DFT results

gaseous SrMe2⁺, doublet, cation of: dimethylstrontium by ωB97X-D3(BJ) => center-to-ligand d_min(Sr–C) 2.407 angstrom, max. central atom-ligand distance d(Sr-C) 2.855 angstrom, C-Sr-C bond angle 93 degrees
gaseous Sr(allyl)2 by PBE0-D3(BJ) => shortest Sr-C bond length (center to ligand) 2.699 angstrom, max. Sr-C bond length (central atom to ligand) 2.724 angstrom, IAO partial charge of the central Sr atom 1.89 e, q_Bader(Sr), central atom 1.53 e
gaseous Sr(allyl)⁻, singlet, anion of: (allyl)strontium by ωB97X-D3(BJ) => center-to-ligand d_min(Sr–C) 2.785 angstrom, max. central atom-ligand distance d(Sr-C) 2.796 angstrom